Simulation summary

Task: estimate the DFT (r2SCAN) result for Y3Al4Ge2 in P-62m.
Answer: first-neighbor distance r(Al–Al) 2.71 angstrom, d_NN(Al–Ge) 2.74 angstrom and d_NN(Y–Al) 2.86 angstrom

Task: estimate the DFT (r2SCAN) result for ordered Sn0.5Si0.5F3 in Fm-3m.
Answer: electric field gradient V_zz at Sn 0.00 ×10²¹ V/m², electric field gradient V_zz at Si 0.00 ×10²¹ V/m², electric field gradient V_zz at F 14.3 ×10²¹ V/m² and EFG asymmetry parameter η at the F site 0.00

Task: estimate the DFT (r2SCAN) result for Y2RuB10 in Pbam.
Answer: average interband dielectric loss factor ε″ over the 800–2500 nm band 9.4

Q: What does DFT (r2SCAN) give for MnCuZn4 in P4/mmm?
A: The 400–700 nm absorption cross section per volume of a sphere in water in the small-particle limit is 15 μm²/μm³ and the 700–1350 nm absorption cross section per volume of a sphere in water in the small-particle limit is 4.4 μm²/μm³.

Q: What does r²SCAN+rVV10 give for Sr2ScAlTe5 in Cmc21?
A: The effective mass of electrons along the crystallographic a axis is 0.27 m_0, the m_e*[001] is 0.90 m_0 and the electron effective mass along [010] is 3.0 m_0.

Task: estimate the DFT (r2SCAN) result for MgCu4Sn in F-43m.
Answer: Cu 3d partial density of states at the Fermi level per eV per Cu atom 0.052, Sn 5s partial density of states at the Fermi level per eV per Sn atom 0.010 and Sn 5p partial density of states at the Fermi level per eV per Sn atom 0.28

Task: estimate the DFT (r2SCAN) result for CaRh4Sb2 in P42/mnm.
Answer: g(E_F) 0.59 per eV per atom

Task: estimate the DFT (r2SCAN) result for Pu(BH4)3 in Fm-3c.
Answer: atomic volume 11.2 Å^3/atom

Task: estimate the DFT (r2SCAN) result for Pt2Sn5 in R-3m.
Answer: Pt 5d partial density of states at the Fermi level per eV per Pt atom 0.24, Sn 5s partial density of states at the Fermi level per eV per Sn atom 0.10 and Sn 5p partial density of states at the Fermi level per eV per Sn atom 0.27

Task: estimate the hybrid DFT (HSE06) result for NaTlZnF6 in P-31c.
Answer: calculated electronic band gap 4.93 eV

Q: What does r²SCAN+rVV10 give for Cs3NbTeS3 in R3m?
A: The atomic volume is 38.4 Å^3/atom.

Q: What does DFT (r2SCAN) give for V3Pd6Pt2 in P-1?
A: The Bader volume averaged over V sites is 10.2 Å3, the Bader volume averaged over Pd sites is 15.8 Å3 and the Bader volume averaged over Pt sites is 17.9 Å3.